First-principles data

compound & space group & method & direct optical absorption onset E$_{onset}$ at 1 μm⁻¹ [eV] & calculated blueshift of the absorption onset from the bandgap [eV] & direct optical absorption onset E$_{onset}$ at 10 μm⁻¹ [eV] & direct absorption coefficient at 589 nm [per μm] & theoretical maximum power conversion efficiency of a 0.5 μm thick solar cell from direct absorption [%] \\
\hline
KTlCaCl4 & I4mm & r2SCAN shifted to the HSE06 gap + SOC & 5.01 & 0.01 & 5.11 & 0.00 & 0.0 \\
monoclinic Sr$_2$UVO$_6$ & P2$_1$/c, monoclinic & r2SCAN+U shifted to the HSE06 gap & 3.12 & 0.13 & 4.06 & 0.00 & 1.8 \\
triclinic CuGaI$_3$Cl & P1, triclinic & r2SCAN+rVV10 shifted to the HSE06 gap & 3.19 & 0.04 & 3.42 & 0.00 & 2.8 \\
monoclinic C$_4$H$_7$N$_9$ & P2$_1$/c, monoclinic & r2SCAN+rVV10 shifted to the HSE06 gap & 4.65 & 0.00 & 4.69 & 0.00 & 0.0 \\
orthorhombic silver(I) nitrite & Imm2, orthorhombic & r2SCAN+rVV10 shifted to the HSE06 gap & 3.15 & 0.48 & 3.30 & 0.00 & 2.6 \\
rhombohedral Rb$_2$LiCu$_3$F$_{12}$ & R-3m, rhombohedral & r2SCAN shifted to the HSE06 gap & 3.04 & 0.04 & 3.04 & 0.00 & 4.1 \\
triclinic CsNa$_3$TiO$_4$ & P-1, triclinic & r2SCAN shifted to the HSE06 gap & 5.83 & 0.70 & 6.29 & 0.00 & 0.0 \\
Na5CuO2Te & P4/mmm & r2SCAN shifted to the HSE06 gap & 3.04 & 0.37 & 4.18 & 0.00 & 3.6 \\
orthorhombic C$_{12}$H$_{12}$NaO$_{12}$Yb & C222$_1$, orthorhombic & r2SCAN+rVV10 shifted to the HSE06 gap & 3.88 & 0.32 & 6.72 & 0.00 & 0.1 \\
tetragonal Rb$_3$CuF$_5$ & P4/mbm, tetragonal & r2SCAN shifted to the HSE06 gap & 6.81 & 1.58 & 6.89 & 0.00 & 0.0 \\
Pb2Mn2CrO9 & P-1 & r2SCAN+U shifted to the HSE06 gap & 2.84 & 0.16 & 3.26 & 0.00 & 6.5 \\
tetragonal KTlMg$_2$F$_6$ & P4/mmm, tetragonal & r2SCAN shifted to the HSE06 gap & 5.83 & 0.01 & 5.85 & 0.00 & 0.0 \\